Tungsten on the aluminum site (W_Al) in Ga7AlAs8 in F-43m (ordered alloy) was studied in r2SCAN meta-GGA, where its net atomic charge of W from Bader analysis, defect charge state +1 equals 0.99 e and its net atomic charge of W from Bader analysis, defect charge state -1 equals 0.76 e.
Tungsten on the lead site (W_Pb) in antiferroelectric PZO (4h site, CN = 8 (O), d_avg = 2.73 Å) was studied in r2SCAN meta-GGA (remark: this charge state isn't settled), where its net atomic charge of W from Bader analysis, defect charge state +4 equals 3.10 e, its net atomic charge of W from Bader analysis, defect charge state +2 equals 2.31 e, its net atomic charge of W from Bader analysis, defect charge state -1 equals 1.25 e, its net atomic charge of W from Bader analysis, defect charge state -2 equals 0.93 e and its net atomic charge of W from Bader analysis, defect charge state -4 equals 0.58 e.